Computed values

r2SCAN meta-GGA gives AlCoCuNi (No. 216) an ωp of 4.87 eV, an RMS Fermi velocity of 5.17 ×10⁵ m/s and an interconnect figure of merit ρλ of 11.2 ×10⁻¹⁶ Ω m².